pristine copper (110) surface, recoil ejection of Cu from the surface, recoil direction 50° off the outward surface normal, random unblocked azimuth, given to an outermost Cu atom with 7 Cu-Cu bonds to the surface, 0.72 nm² supercell, 0 K by r2SCAN → mean copper-copper bond length to the surface before the kick 2.48 Å, atoms-in-molecules (AIM) charge on the kicked Cu before the impulse -0.01 e, pre-recoil average Bader net charge of the copper atoms bonded to it -0.01 e